DFT results

formula  space group  case  theory  result
Sn3O4  P21/c  Pb substituting for Sn (3-fold site), 1 in 12  r²SCAN+rVV10  lattice parameter a 8.206 Å; unit cell dimension b 4.871 Å; unit-cell edge length c 5.753 Å; average distance from the impurity site to the 3 nearest atoms 2.231 Å; relative change in volume per atom 1.338 %
PdNi<sub>3</sub>GeSi  P3m1, no. 156  zinc-on-palladium substitution (Zn<sub>Pd</sub>), site fraction 1/6  N12  near-Fermi-level density of states (DOS, window half-width ≈ 0.4 eV) 0.478 states/eV per atom